formula  system  theory  remark  result
a Si vacancy near the interface of Al2O3 on 4H-SiC(0001)  0.8 Å into the 4H-SiC from interface 1, the Si face, (0001), of 4H-SiC against Al2O3, at a site bonded to 3 C + 1 O  hybrid DFT (HSE06)  one site in one model; a metastable level; the defect moves or rebonds away from this site; this method missed its lab check; includes rebonding  vertical transition level for charge +2 to +1 above the VBM of 4H-SiC 2.67 eV; structural relaxation energy after vertical charging, q = +2 to q = +1 0.73 eV; vertical transition level for charge +1 to +2 above the VBM of 4H-SiC 1.09 eV; structural relaxation energy after vertical charging, q = +1 to q = +2 0.85 eV; offset ΔQ of the potential energy minima in the configuration coordinate diagram, +2/+1 3.9 amu^½ Å
C on Si's site near the interface of nitrided SiO2 on the polar faces of 4H-SiC  0.9 Å into the amorphous SiO2 from interface 2, the C face, (000-1), of 4H-SiC against nitrided SiO2, at a site bonded to 1 C + 3 O  hybrid DFT (HSE06)  one site in one model; one charge is only metastable; includes a wider rearrangement of the stack; its depth differs with its charge; this method missed its lab check; includes rebonding  vertical transition level for charge -1 to 0 above the VBM of 4H-SiC 1.60 eV; structural relaxation energy after vertical charging, q = -1 to q = 0 2.90 eV; offset ΔQ of the potential energy minima in the configuration coordinate diagram, 0/-1 15.4 amu^½ Å